Calculations on the InxGa1−xSb (x = 0.6875)/InxGa1−xSb (x = 0.8125) interface, coherently strained to (001)-oriented InSb with HSE06 + SOC (remark: a layer has next to no gap) yield a barrier height for electrons going from In0.6875Ga0.3125Sb to In0.8125Ga0.1875Sb of 0.055 eV, a barrier height for holes going from In0.6875Ga0.3125Sb to In0.8125Ga0.1875Sb of 0.039 eV, a theoretical energy gap of In0.6875Ga0.3125Sb of -0.128 eV and a theoretical energy gap of In0.8125Ga0.1875Sb of -0.034 eV.
Calculations on ZnO/Mg0.25Zn0.75O on ZnO(0001) with HSE06 + SOC yield a barrier height for electrons going from ZnO to Mg0.25Zn0.75O of 0.335 eV, a theoretical energy gap of ZnO of 2.472 eV and a theoretical energy gap of Mg0.25Zn0.75O of 3.037 eV.
Calculations on the InxAl1−xN (x = 0.25)/In0.0625Al0.375Ga0.5625N interface, coherently strained to (0001)-oriented GaN with HSE06 + SOC yield a barrier height for electrons going from In0.25Al0.75N to In0.0625Al0.375Ga0.5625N of 0.123 eV, a theoretical energy gap of In0.25Al0.75N of 3.569 eV and a theoretical energy gap of In0.0625Al0.375Ga0.5625N of 3.664 eV.
With HSE06 + SOC, we obtain for the Al0.625Ga0.375As0.125P0.875/InxGa1−xAs (x = 0.125) interface, coherently strained to (110)-oriented GaAs a barrier height for electrons going from Al0.625Ga0.375As0.125P0.875 to In0.125Ga0.875As of -0.174 eV, a barrier height for holes going from Al0.625Ga0.375As0.125P0.875 to In0.125Ga0.875As of -0.698 eV, a theoretical energy gap of Al0.625Ga0.375As0.125P0.875 of 1.979 eV and a theoretical energy gap of In0.125Ga0.875As of 1.108 eV.
Calculations on the InAs1−xPx (x = 0.4375)/AlAs1−xSbx (x = 0.4375) interface, coherently strained to (001)-oriented InP with HSE06 + SOC yield a barrier height for electrons going from InAs0.5625P0.4375 to AlAs0.5625Sb0.4375 of 0.807 eV, a barrier height for holes going from InAs0.5625P0.4375 to AlAs0.5625Sb0.4375 of -0.021 eV, a theoretical energy gap of InAs0.5625P0.4375 of 0.767 eV and a theoretical energy gap of AlAs0.5625Sb0.4375 of 1.553 eV.
Calculations on the sodium tantalate/LaxBi1−xAlO3 (x = 0.5) interface, coherently strained to (001)-oriented La0.5Bi0.5AlO3 with a dielectric-dependent hybrid + SOC (remark: this method failed a lab check: barrier for electrons) yield a barrier height for electrons going from NaTaO3 to La0.5Bi0.5AlO3 of 0.241 eV.
Calculations on the InxGa1−xSb (x = 0.5)/In0.375Al0.1875Ga0.4375Sb interface, coherently strained to (110)-oriented InAs0.8125Sb0.1875 with HSE06 + SOC yield a barrier height for electrons going from In0.5Ga0.5Sb to In0.375Al0.1875Ga0.4375Sb of 0.171 eV, a barrier height for holes going from In0.5Ga0.5Sb to In0.375Al0.1875Ga0.4375Sb of 0.094 eV, a theoretical energy gap of In0.5Ga0.5Sb of 0.359 eV and a theoretical energy gap of In0.375Al0.1875Ga0.4375Sb of 0.624 eV.
Calculations on the HgxCd1−xTe (x = 0.5)/magnesium telluride interface, coherently strained to (110)-oriented CdTe with HSE06 + SOC yield a barrier height for electrons going from Hg0.5Cd0.5Te to MgTe of 1.552 eV, a barrier height for holes going from Hg0.5Cd0.5Te to MgTe of 0.914 eV, a theoretical energy gap of Hg0.5Cd0.5Te of 0.426 eV and a theoretical energy gap of MgTe of 2.891 eV.
With HSE06 + SOC, we obtain for the indium arsenide/Hg0.4375Zn0.125Mg0.4375Se interface, coherently strained to (110)-oriented InAs (remark: this method failed a lab check: barrier for electrons) a barrier height for electrons going from InAs to Hg0.4375Zn0.125Mg0.4375Se of 0.330 eV.
Calculations on the silicon/Si1−xGex (x = 0.34375) interface, coherently strained to (001)-oriented Si with HSE06 + SOC yield a barrier height for electrons going from Si to Si0.65625Ge0.34375 of 0.112 eV, a barrier height for holes going from Si to Si0.65625Ge0.34375 of -0.359 eV, a theoretical energy gap of Si of 1.123 eV and a theoretical energy gap of Si0.65625Ge0.34375 of 0.875 eV.
Calculations on the ZnxMg1−xS (x = 0.125)/Zn0.3125Mg0.6875S0.625Se0.375 interface, coherently strained to (001)-oriented GaAs with HSE06 + SOC yield a barrier height for electrons going from Zn0.125Mg0.875S to Zn0.3125Mg0.6875S0.625Se0.375 of -0.164 eV, a barrier height for holes going from Zn0.125Mg0.875S to Zn0.3125Mg0.6875S0.625Se0.375 of -0.588 eV, a theoretical energy gap of Zn0.125Mg0.875S of 4.251 eV and a theoretical energy gap of Zn0.3125Mg0.6875S0.625Se0.375 of 3.500 eV.
With a dielectric-dependent hybrid + SOC, we obtain for the potassium metaantimonate/Ba0.5Pb0.5Hf0.25Ti0.75O3 interface, coherently strained to (001)-oriented SrTiO3 (remark: this method failed a lab check: barrier for electrons) a barrier height for electrons going from KSbO3 to Ba0.5Pb0.5Hf0.25Ti0.75O3 of 2.362 eV.
With HSE06 + SOC, we obtain for In0.4375Ga0.5625As/In0.4375Al0.375Ga0.1875As on GaAs(001) a barrier height for electrons going from In0.4375Ga0.5625As to In0.4375Al0.375Ga0.1875As of 0.344 eV, a barrier height for holes going from In0.4375Ga0.5625As to In0.4375Al0.375Ga0.1875As of 0.218 eV, a theoretical energy gap of In0.4375Ga0.5625As of 0.784 eV and a theoretical energy gap of In0.4375Al0.375Ga0.1875As of 1.347 eV.
Calculations on the LaScxIn1−xO3 (x = 0.5)/Ba0.5Pb0.5Zr0.75Ge0.25O3 interface, coherently strained to (001)-oriented BaZr0.75Sn0.25O3 with a dielectric-dependent hybrid + SOC (remark: this method failed a lab check: barrier for electrons) yield a barrier height for electrons going from LaSc0.5In0.5O3 to Ba0.5Pb0.5Zr0.75Ge0.25O3 of -1.123 eV.
With HSE06 + SOC, we obtain for Al0.6875Ga0.3125As/AlAs on GaAs(001) a barrier height for electrons going from Al0.6875Ga0.3125As to AlAs of -0.172 eV, a barrier height for holes going from Al0.6875Ga0.3125As to AlAs of 0.189 eV, a theoretical energy gap of Al0.6875Ga0.3125As of 1.954 eV and a theoretical energy gap of AlAs of 1.971 eV.
With HSE06 + SOC, we obtain for GaAs0.875Sb0.125/AlAs0.875Sb0.125 on AlAs0.875Sb0.125(001) a barrier height for electrons going from GaAs0.875Sb0.125 to AlAs0.875Sb0.125 of 0.269 eV, a barrier height for holes going from GaAs0.875Sb0.125 to AlAs0.875Sb0.125 of 0.519 eV, a theoretical energy gap of GaAs0.875Sb0.125 of 0.956 eV and a theoretical energy gap of AlAs0.875Sb0.125 of 1.745 eV.
With a dielectric-dependent hybrid + SOC, we obtain for the β-(AlxIn1−x)2O3 (x = 0.75)/β-(AlxGa1−x)2O3 (x = 0.375) interface, coherently strained to (−201)-oriented β-Al0.75Ga1.25O3 a barrier height for electrons going from β-Al1.5In0.5O3 to β-Al0.75Ga1.25O3 of -0.305 eV, a theoretical energy gap of β-Al1.5In0.5O3 of 6.091 eV and a theoretical energy gap of β-Al0.75Ga1.25O3 of 5.946 eV.
With a dielectric-dependent hybrid + SOC, we obtain for β-Al0.25Ga1.75O3/β-Al0.75Ga1.25O3 on β-Al0.5Ga1.5O3(001) a barrier height for electrons going from β-Al0.25Ga1.75O3 to β-Al0.75Ga1.25O3 of 0.459 eV, a theoretical energy gap of β-Al0.25Ga1.75O3 of 5.348 eV and a theoretical energy gap of β-Al0.75Ga1.25O3 of 5.868 eV.
With a dielectric-dependent hybrid + SOC, we obtain for the β-Al1.5In0.25Ga0.25O3/β-AlInxGa1−xO3 (x = 0.5) interface, coherently strained to (010)-oriented β-AlIn0.5Ga0.5O3 a barrier height for electrons going from β-Al1.5In0.25Ga0.25O3 to β-AlIn0.5Ga0.5O3 of -0.833 eV, a theoretical energy gap of β-Al1.5In0.25Ga0.25O3 of 6.078 eV and a theoretical energy gap of β-AlIn0.5Ga0.5O3 of 5.136 eV.
With a dielectric-dependent hybrid + SOC, we obtain for Y0.5Bi0.5Sc0.5In0.5O3/AgTaO3 on AgTaO3(001) (remark: this method failed a lab check: barrier for electrons) a barrier height for electrons going from Y0.5Bi0.5Sc0.5In0.5O3 to AgTaO3 of -1.368 eV.
With HSE06 + SOC, we obtain for Al0.0625Ga0.9375N/Al0.75Ga0.25N on Al0.5625Ga0.4375N(0001) a barrier height for electrons going from Al0.0625Ga0.9375N to Al0.75Ga0.25N of 0.857 eV, a theoretical energy gap of Al0.0625Ga0.9375N of 3.422 eV and a theoretical energy gap of Al0.75Ga0.25N of 4.826 eV.
With HSE06 + SOC, we obtain for the InxAl1−xSb (x = 0.9375)/InAs1−xSbx (x = 0.75) interface, coherently strained to (001)-oriented In0.9375Al0.0625Sb (remark: a layer has next to no gap) a barrier height for electrons going from In0.9375Al0.0625Sb to InAs0.25Sb0.75 of -0.365 eV, a barrier height for holes going from In0.9375Al0.0625Sb to InAs0.25Sb0.75 of 0.012 eV, a theoretical energy gap of In0.9375Al0.0625Sb of 0.193 eV and a theoretical energy gap of InAs0.25Sb0.75 of -0.159 eV.
Calculations on the AlAs0.1875P0.5Sb0.3125/gallium arsenide interface, coherently strained to (001)-oriented GaAs with HSE06 + SOC yield a barrier height for electrons going from AlAs0.1875P0.5Sb0.3125 to GaAs of 0.089 eV, a barrier height for holes going from AlAs0.1875P0.5Sb0.3125 to GaAs of -0.258 eV, a theoretical energy gap of AlAs0.1875P0.5Sb0.3125 of 1.473 eV and a theoretical energy gap of GaAs of 1.304 eV.
Calculations on the germanium/HgxMg1−xS (x = 0.3125) interface, coherently strained to (110)-oriented Ge with HSE06 + SOC (remark: this method failed a lab check: barrier for electrons) yield a barrier height for electrons going from Ge to Hg0.3125Mg0.6875S of -0.232 eV.